monoclinic Au4Sc4Se7Te (space group Pm, monoclinic), on the lattice of Au4In4TeSe7 / DFT (PBEsol) / ⟨d_NN⟩ 2.514 Å / ⟨d_NN⟩ (Sc site, 4-fold coordination) 2.648 Å